r2SCAN+rVV10 predicts that neutral V<sub>Li</sub> in PbLi<sub>2</sub>K<sub>2</sub>O<sub>4</sub> (C2/m) (27-atom cell) has a net spin magnetization integrated over the cell of 1 μ_B and a maximum local spin moment of 0.709 μ_B.
r2SCAN predicts that Si<sub>Sb</sub> in NaGeSb (P6<sub>3</sub>mc) (1 in 8) has a calculated E<sub>LUMO</sub> − E<sub>HOMO</sub> of 0.000 eV.